First-principles data

DFT (r2SCAN) gives BaBOF3 (No. 14) a clamped-ion dielectric permittivity ε(∞) of 2.42, an ionic permittivity of 6.42, a refractive index of 1.56, a linear birefringence of 0.018, a sub-bandgap reflectance of 0.047 and an α_e of 5.96 Å³ per formula unit.
HSE06 + SOC predicts that Bi2Ge2S5 (No. 164) has a ratio of electrical conductivity to relaxation time at 300 K without doping of 1.4e-05 ×10¹⁸ per Ω m s, a ratio of electrical conductivity to relaxation time at 600 K without doping of 0.016 ×10¹⁸ per Ω m s and a ratio of electrical conductivity to relaxation time at 900 K without doping of 0.20 ×10¹⁸ per Ω m s.
DFT (r2SCAN) gives LiCa2C3H (No. 127) a highest polar LO phonon frequency of 1810 cm⁻¹.
DFT (r2SCAN) predicts that AgBiZrS4 (No. 74) has a clamped-ion dielectric permittivity ε(∞) of 9.19, an ionic permittivity of 24.1, a refractive index of 3.03, a linear birefringence of 0.143, a sub-bandgap reflectance of 0.254 and an α_e of 29.7 Å³ per formula unit.
DFT (r2SCAN) predicts that CuCo4InSe8 (No. 216) has a vibrational Helmholtz free energy at 50 K of 35 meV/atom, a vibrational Helmholtz free energy at 100 K of 32 meV/atom, a vibrational Helmholtz free energy at 200 K of 15 meV/atom, a vibrational Helmholtz free energy at 298 K of -11 meV/atom, a vibrational Helmholtz free energy at 600 K of -136 meV/atom and a vibrational Helmholtz free energy at 1000 K of -360 meV/atom.
r2SCAN+rVV10 predicts that SrCuInTe3 (No. 11) has an average phonon frequency of 100 cm⁻¹, a Debye temp. (from avg. phonon frequency) of 191 K, a maximum phonon gap of 7 cm⁻¹, a zero-point vibrational energy of 18.6 meV/atom and a c_v at 298 K of 0.226 J/g·K.
DFT (r2SCAN) predicts that AgZn2AlO4 (I-42m) has a Fröhlich coupling constant α for electrons of 1.02, an electron polaron binding energy of 63 meV, a polaronic electron mass of 0.33 mₑ, a Fröhlich coupling constant α for holes of 3.18, a polaron binding energy for holes of 200 meV and a polaron mass for holes of 5.0 mₑ.
HSE06 + SOC predicts that SrCuScSeS2 (No. 63) has a Seebeck coefficient α at 900 K without doping of -39 μV K⁻¹.
r2SCAN + SOC predicts that Rb2Se2 (P-62m) (remark: The undoped crystal's own electrons and holes change the coefficient by 10 μV/K or more up to 10¹⁹ per cm³ at 900 K, and the second set's often at heavier doping and lower temperature too. Those values hang on the gap, and on giving electrons and holes the same relaxation time. r2SCAN usually makes a gap too narrow. HSE06 gives these bands a gap of 1.74 eV) has an intrinsic a-axis conductivity per unit relaxation time (σ_a/τ) at T = 600 K of 4.3e-05 ×10¹⁸ per Ω m s, an intrinsic a-axis conductivity per unit relaxation time (σ_a/τ) at T = 900 K of 0.0021 ×10¹⁸ per Ω m s, an undoped conductivity σ along lattice vector c divided by scattering time τ at 600 K of 0.00077 ×10¹⁸ per Ω m s and an undoped conductivity σ along lattice vector c divided by scattering time τ at 900 K of 0.058 ×10¹⁸ per Ω m s.
DFT (r2SCAN) gives Zr5CSb3 (P63/mcm) a percent expansion of the a axis for 1% volume expansion of 0.31 and an axial strain ε_c (%) at a volume strain of 1% of 0.37.
DFT (r2SCAN) gives Ta5AuS (No. 216) a root-mean-square displacement of Ta along one axis at 0 K of 0.028 Å, a root-mean-square displacement of Au along one axis at 0 K of 0.029 Å and a root-mean-square displacement of S along one axis at 0 K of 0.046 Å.
DFT (r2SCAN) predicts that La3MnFeS7 (P63) (at 600 K) has an intragranular κ_lat along the a axis (grain size 100 nm) of 0.74 W m-1 K-1, a lattice thermal conductivity along the b axis within a single 100 nm grain of 0.74 W m-1 K-1 and a κ_L along c in a single 100 nm grain of 0.95 W m-1 K-1.